DFT results

r2SCAN+rVV10 predicts that La₂SbCl₂ [P-3m1, no. 164] has a mean atomic volume of 30 Å³/atom. HSE06 predicts that BeGeP₂ [P-4m2, no. 115] has a calculated bandgap energy of 1.1 eV.